Calculations on Ga$_{2}$IrMgBa in P4/mmm with r²SCAN yield a net spin moment μ$_{S}$ from a spin-orbit calculation of 0.58 μB per formula unit.
Calculations on PaCr$_{2}$Li$_{2}$O$_{7}$ in Cm with r2SCAN+U yield a net spin moment μ$_{S}$ from a spin-orbit calculation of 5.00 μB per formula unit.
Calculations on Ir$_{2}$PdO$_{6}$ in P321 with r²SCAN yield a net spin moment μ$_{S}$ from a spin-orbit calculation of 0.37 μB per formula unit.